Simulation summary

* bct elemental tin (space group I4/mmm): r2SCAN elastic Debye temperature 136.3 K [experimental value: Sn (I41/amd): Debye temperature = 200 K (low-temperature value)]
* FePtNi₂ (space group F-43m): PBE (remark: doubtful: it includes the strain energy of another functional's geometry) formation energy 0.24 eV/atom
* SnO (space group Cmc21), at 0.5 GPa: PBE+D3(BJ) electron effective mass 0.26 m_e
* ThPt₂Si₂ (space group I4/mmm), keeping the ThNi₂Si₂ lattice: PBEsol density of states within about 0.2 eV of the Fermi level 0.496 states/eV per atom
* Sr₂PbTiO₆ (space group I4/m): RPBE (remark: doubtful: it includes the strain energy of another functional's geometry) energy relative to the P4/mmm structure -58.39 meV/atom
* Hf₃NbS₈ (space group P-4m2): PBE volume 20.0 Å³/atom
* CaCd₂ZnO₄ (space group P3m1): PET-OMat-S (machine-learned potential) (remark: without LO-TO splitting) highest zone-center phonon 508 cm-1
* NaAuRe₂O₈ (space group I-4), at a pressure of 6 GPa: r2SCAN electron effective mass 0.89 m_e
* CsO (space group Fm-3m), at 1 GPa: PBE density 4.851 g/cm³, mean distance to the nearest neighbour 2.943 Å, shortest distance from Cs to another atom 2.943 Å [experimental value: CsO (orthorhombic, Immm) at ambient pressure: density = 4.7 g/cm³]
* Ga₃PAs₂ (space group Cm), ordered variant in Cm: GW (G₀W₀@PBE) calculated band gap 1.64 eV
* SnWO₅ (space group C2): HSE06 calculated smallest direct gap 3.826 eV
* CaTi₂S₄ (space group C2/m): LDA (remark: doubtful: it includes the strain energy of another functional's geometry) formation energy -1.76 eV/atom
* VWN2 (space group Pmm2), -0.8% uniaxial strain along [001]: r2SCAN longest distance from V to its first shell of neighbours 2.115 Å, mean transverse strain 0.156 %
* Sc₅AlN₆ (space group C2/m), +1% biaxial strain parallel to (001): PBE lattice constant a 13.90 Å, lattice constant b 3.184 Å, lattice constant c 6.272 Å, density 4.130 g/cm³, mean distance to the nearest neighbour 2.209 Å, shortest distance from N to its first shell of neighbours 2.176 Å
* Cs₃Rb₂Br₂I₃ (space group I4/mmm): PBEsol formation energy -1.75 eV/atom
* L12 Pd₃Fe: PBEsol elastic Debye temperature 368.3 K